{"compound": "monoclinic CaLaMnCrO6", "space_group": "Pc, monoclinic", "method": "r²SCAN+U", "Cr 3d orbital occupancy per atom": 4.1, "occupied Cr 3d band center relative to the valence band maximum [eV]": -2.53, "O 2p orbital occupancy per atom": 5.0, "occupied O 2p band center relative to the valence band maximum [eV]": -3.18}
{"compound": "orthorhombic Sr2NpS4", "space_group": "Pbam, orthorhombic", "method": "r²SCAN+rVV10", "Np 6d orbital occupancy per atom": 2.3, "Np 5f orbital occupancy per atom": 3.9, "occupied Np 5f band center relative to the valence band maximum [eV]": -0.98, "S 3p orbital occupancy per atom": 5.0, "occupied S 3p band center relative to the valence band maximum [eV]": -2.26}
{"compound": "NaAl(SO4)2", "space_group": "C2/m", "method": "r2SCAN", "Al 3p orbital occupancy per atom": 0.8, "occupied Al 3p band center relative to the valence band maximum [eV]": -7.13, "S 3p orbital occupancy per atom": 1.2, "occupied S 3p band center relative to the valence band maximum [eV]": -6.56, "O 2p orbital occupancy per atom": 4.9, "occupied O 2p band center relative to the valence band maximum [eV]": -3.20}
{"compound": "rhombohedral Ti3Co4In", "space_group": "R-3m, rhombohedral", "method": "r2SCAN", "In 5p orbital occupancy per atom": 2.8, "occupied In 5p band center relative to the Fermi level [eV]": -3.28}
{"compound": "YCoIrSi2", "space_group": "I-4m2", "method": "r2SCAN", "Y 4d orbital occupancy per atom": 2.2, "occupied Y 4d band center relative to the Fermi level [eV]": -3.11, "Co 3d orbital occupancy per atom": 8.0, "occupied Co 3d band center relative to the Fermi level [eV]": -1.98, "Ir 5d orbital occupancy per atom": 8.1, "occupied Ir 5d band center relative to the Fermi level [eV]": -3.97}
{"compound": "tetragonal Sr2PtCu3Ge4", "space_group": "P-4m2, tetragonal", "method": "r2SCAN", "Ge 4p orbital occupancy per atom": 3.3, "occupied Ge 4p band center relative to the Fermi level [eV]": -3.03}
{"compound": "LaMgAg2Al2", "space_group": "P-3m1", "method": "r2SCAN", "La 5d orbital occupancy per atom": 2.2, "occupied La 5d band center relative to the Fermi level [eV]": -1.59, "La 4f orbital occupancy per atom": 0.1, "occupied La 4f band center relative to the Fermi level [eV]": -1.41, "Ag 4d orbital occupancy per atom": 9.7, "occupied Ag 4d band center relative to the Fermi level [eV]": -5.46}
{"compound": "TlAgAcBr5", "space_group": "C2/c", "method": "r²SCAN+rVV10", "Tl 6s orbital occupancy per atom": 2.0, "occupied Tl 6s band center relative to the valence band maximum [eV]": -3.54, "Tl 6p orbital occupancy per atom": 0.8, "Ag 4d orbital occupancy per atom": 9.9, "occupied Ag 4d band center relative to the valence band maximum [eV]": -1.99, "Ac 6d orbital occupancy per atom": 1.6}
{"compound": "Gd-123 (GdBCO)", "method": "r2SCAN", "Ba 5p orbital occupancy per atom": 5.9, "occupied Ba 5p band center relative to the Fermi level [eV]": -10.87, "Gd 5d orbital occupancy per atom": 1.2, "occupied Gd 5d band center relative to the Fermi level [eV]": -3.58, "Gd 4f orbital occupancy per atom": 7.1, "occupied Gd 4f band center relative to the Fermi level [eV]": -3.07}
{"compound": "triclinic Mn2SnV3(PO4)6", "space_group": "P1, triclinic", "method": "r²SCAN+U", "Mn 3d orbital occupancy per atom": 5.1, "occupied Mn 3d band center relative to the valence band maximum [eV]": -3.34, "Sn 5s orbital occupancy per atom": 0.6, "occupied Sn 5s band center relative to the valence band maximum [eV]": -10.26, "Sn 5p orbital occupancy per atom": 0.9, "occupied Sn 5p band center relative to the valence band maximum [eV]": -7.71}
{"compound": "orthorhombic YNiGa2Al2", "space_group": "Cmcm, orthorhombic", "method": "r2SCAN", "Ga 4p orbital occupancy per atom": 2.1, "occupied Ga 4p band center relative to the Fermi level [eV]": -3.40, "Al 3p orbital occupancy per atom": 2.2, "occupied Al 3p band center relative to the Fermi level [eV]": -3.70}
{"compound": "orthorhombic Cs2LiNd(BO3)2", "space_group": "Pbcm, orthorhombic", "method": "r2SCAN", "Cs 5p orbital occupancy per atom": 5.9, "occupied Cs 5p band center relative to the valence band maximum [eV]": -6.79, "Nd 5d orbital occupancy per atom": 1.2, "occupied Nd 5d band center relative to the valence band maximum [eV]": -2.30, "B 2p orbital occupancy per atom": 1.1, "occupied B 2p band center relative to the valence band maximum [eV]": -3.60}
{"compound": "orthorhombic Y4SnGeC", "space_group": "Cmcm, orthorhombic", "method": "r2SCAN", "Y 4d orbital occupancy per atom": 1.9, "Sn 5s orbital occupancy per atom": 1.4, "occupied Sn 5s band center relative to the Fermi level [eV]": -7.47, "Sn 5p orbital occupancy per atom": 3.3, "occupied Sn 5p band center relative to the Fermi level [eV]": -2.00, "Ge 4s orbital occupancy per atom": 1.4}
{"compound": "triclinic silver(II) triflate (AgC2S2O6F6)", "space_group": "P-1, triclinic", "method": "r²SCAN+rVV10", "Ag 4d orbital occupancy per atom": 9.4, "occupied Ag 4d band center relative to the valence band maximum [eV]": -2.40, "C 2p orbital occupancy per atom": 1.4, "occupied C 2p band center relative to the valence band maximum [eV]": -8.14, "S 3p orbital occupancy per atom": 1.4, "occupied S 3p band center relative to the valence band maximum [eV]": -6.30}
{"compound": "Au8In2Al3", "space_group": "Cmmm", "method": "r2SCAN", "Au 5d orbital occupancy per atom": 9.6, "occupied Au 5d band center relative to the Fermi level [eV]": -5.14, "In 5s orbital occupancy per atom": 1.4, "occupied In 5s band center relative to the Fermi level [eV]": -5.80, "In 5p orbital occupancy per atom": 2.3, "occupied In 5p band center relative to the Fermi level [eV]": -3.42}
{"compound": "rhombohedral K3Np3HfS8", "space_group": "R-3m, rhombohedral", "method": "r²SCAN+rVV10", "K 3p orbital occupancy per atom": 6.0, "occupied K 3p band center relative to the valence band maximum [eV]": -14.62, "Np 6d orbital occupancy per atom": 1.9, "Np 5f orbital occupancy per atom": 4.2, "occupied Np 5f band center relative to the valence band maximum [eV]": -0.79, "Hf 5d orbital occupancy per atom": 2.5}